First-principles data

Task: estimate the DFT-r2SCAN result for In replacing Si (InSi) in SrPt$_{3}$Si$_{2}$ in P6/mmm (on 1 of 12 sublattice sites).
Answer: energy of substitution 0.25 eV

Task: estimate the optB86b-vdW result for V$_{5}$RhSi$_{2}$ in P-4m2.
Answer: average DOS within approximately ±0.4 eV of the Fermi level 0.694 states/eV per atom

Q: What does DFT-r2SCAN give for a neutral vacant Sc site (VSc) in ScHfTaO$_{6}$ in P4$_{2}$nm (periodic cell with 36 atoms)?
A: The net spin magnetisation per cell is 2.922 Bohr magnetons and the largest local magnetic moment (spin contribution) is 0.540 Bohr magnetons.

Task: estimate the MACE-MPA-0 (machine-learned potential) result for Nb$_{6}$Mo$_{5}$Ti in Immm.
Answer: formation energy per atom -0.10 eV atom⁻¹

Q: What does r2SCAN+D3(BJ) give for an ultrathin sheet of ZrS$_{2}$Br$_{2}$ in P-1 (4 layers thick) (remark: doubtful: the cell may not be fully relaxed)?
A: The IP is 6.27 eV.

Q: What does DFT-r2SCAN give for a neutral O interstitial defect ($\mathrm{O_{i}}$) in AgAl in P2$_{1}$/m (periodic cell with 32 atoms)?
A: The maximum host-atom displacement Δr$_{max}$ is 0.427 Å.

Q: What does r2SCAN+SOC give for ScHfPd4Ga2 in P-6m2?
A: The average DOS within approximately ±0.4 eV of the Fermi level is 0.511 states/eV per atom.

Task: estimate the HSEsol result for the (0 0 1) surface of CdSe (cadmium selenide) in P4$_{2}$/mnm (d$_{slab}$ = 10.8 Å).
Answer: IP 6.19 eV
In experiments on CdSe (P63mc), the ionisation energy is 6.65 eV.